DFT results

| Compound | Space group | System | Theory | Remark | Result |
|---|---|---|---|---|---|
| O vacancy near the interface of ZrO$_{2}$/SiO$_{2}$ on the (001) surface of Si | - | 2.8 Å into amorphous ZrO$_{2}$ from interface 3 (the second SiO$_{2}$/ZrO$_{2}$ interface), site bonded to 4 Zr | HSE06 hybrid DFT | one site in one model; shallow levels aren't counted; the defect moves or rebonds away from this site; a lower structure may be missing | equilibrium charge state at E$_{F}$ = E$_{VBM}$ of Si 2 e; stable defect charge at the n-type limit of the Si gap (E$_{F}$ = E$_{CBM}$) 0.00 e |
| AlTi | P4/mmm, tetragonal | L1_0 phase strained along the normal of (001) with the in-plane dimensions held fixed | RPBE | - | true tensile stress at 1.2% strain 1.95 GPa; true tensile stress at 3% strain 4.70 GPa |
| V_O–H complex near the Ge(001)/GeO$_{2}$ interface | - | 0.4 Å from interface 1 on the amorphous GeO$_{2}$ side | HSE06 hybrid DFT | one site in one model; the passivant doesn't stay bonded at the defect | integrated spin density in charge state +3 0.00 Bohr magnetons; d$_{min}$ of the H atom (bond to O, q = +3) 0.981 Å; IAO charge on the hydrogen atom (q = +3) 0.40 e |
| GaF3(01-12) with one added GaF3 unit | - | ligand transfer F* + Hhfac → hfac* + HF, which hands hfac to the added Ga atom (originally bonded to 6 F), 2.01 nm² cell | r2SCAN+rVV10 | - | ZPE(TS) − ZPE(adsorbed state) -0.07 eV; ΔZPE‡ (separated reactants → TS) -0.06 eV; zero-point correction to the adsorption energy before reaction 0.01 eV |